Computed values

the aqueous conversion of [Ga(C8H4O4)(H2O)4]⁺ (octahedral, singlet, ligand bound by 2 carboxyl O) to [Ga(C8H5O4)(OH)(H2O)4]⁺ (octahedral, singlet, ligand bound by 1 carboxyl O, protonated at carboxyl O) (balanced by liquid water; ligand, in any protonation state: phthalate) was studied in r²SCAN-D4/SMD//B3LYP-D4 with no outer waters (remark: not checked against measurements), where its standard Gibbs free energy change at 25 °C equals 0.1 kJ mol⁻¹.